First-principles data

| Crystal | System | Method | Remark | Result |
|---|---|---|---|---|
| HfS3 | free-standing 2D crystal, +2.4% biaxial strain in its plane | r2SCAN meta-GGA | - | mean nearest-neighbour (NN) spacing 2.329 Å; thickness excluding van der Waals radii 5.755 Å; minimum first-shell distance around Hf 2.589 Å; maximum first-shell Hf–neighbour separation r_max 2.772 Å |
| SnBrI | free-standing 2D crystal, on the lattice of PbBrI | HSE06@PBE | doubtful | ionization potential (IP) 6.71 eV |